First-principles data

At the PBEsol+DMFT at 600 K, paramagnetic level, CaV3O7 (Pnma) (double counting: following, bands: pbesol, kelvin: 600) shows a paramagnetic bandgap Eg calculated with DMFT of 1.2 eV, a largest long-lived local moment along one axis in paramagnetic DMFT of 1.02 μB and a maximum DMFT instantaneous local moment √⟨m_z²⟩ of 1.60 μB.

According to PBEsol+DMFT at 600 K, paramagnetic, Sr3InRuO6 (R-3c) (double counting: following, bands: pbesol, kelvin: 600) has a paramagnetic bandgap Eg calculated with DMFT of 1.0 eV, a largest long-lived local moment along one axis in paramagnetic DMFT of 0.92 μB and a maximum DMFT instantaneous local moment √⟨m_z²⟩ of 1.37 μB.

According to PBEsol+DMFT at 600 K, paramagnetic, MnAlO3 (P-1, no. 2) (double counting: following, bands: pbesol, kelvin: 600) has a paramagnetic bandgap Eg calculated with DMFT of 2.2 eV, a largest long-lived local moment along one axis in paramagnetic DMFT of 3.91 μB and a maximum DMFT instantaneous local moment √⟨m_z²⟩ of 3.98 μB.

At the r2SCAN+DMFT at 600 K, paramagnetic level, Mo2O3 (molybdenum(III) oxide) (Pbca, no. 61) (double counting: following, bands: r2scan, kelvin: 600) shows a paramagnetic bandgap Eg calculated with DMFT of 0.0 eV, a largest long-lived local moment along one axis in paramagnetic DMFT of 2.51 μB and a maximum DMFT instantaneous local moment √⟨m_z²⟩ of 2.74 μB.

At the PBEsol+DMFT at 600 K, paramagnetic level, Mg2HfV2O6 (Pnma, no. 62) (double counting: following, bands: pbesol, kelvin: 600) shows a paramagnetic bandgap Eg calculated with DMFT of 2.3 eV, a largest long-lived local moment along one axis in paramagnetic DMFT of 2.87 μB and a maximum DMFT instantaneous local moment √⟨m_z²⟩ of 2.96 μB.

At the PBEsol+DMFT at 600 K, paramagnetic level, MgFe4O5 (P-1) (double counting: following, bands: pbesol, kelvin: 600) shows a paramagnetic bandgap Eg calculated with DMFT of 2.4 eV, a largest long-lived local moment along one axis in paramagnetic DMFT of 3.85 μB and a maximum DMFT instantaneous local moment √⟨m_z²⟩ of 3.87 μB.

At the PBEsol+DMFT at 600 K, paramagnetic level, trirutile Ta2VO6 (double counting: following, bands: pbesol, kelvin: 600) shows a paramagnetic bandgap Eg calculated with DMFT of 2.2 eV, a largest long-lived local moment along one axis in paramagnetic DMFT of 2.91 μB and a maximum DMFT instantaneous local moment √⟨m_z²⟩ of 3.00 μB.

According to PBEsol+DMFT at 600 K, paramagnetic, LiMnO2 (Pmmn) (double counting: following, bands: pbesol, kelvin: 600) has a paramagnetic bandgap Eg calculated with DMFT of 1.8 eV, a largest long-lived local moment along one axis in paramagnetic DMFT of 3.88 μB and a maximum DMFT instantaneous local moment √⟨m_z²⟩ of 3.96 μB.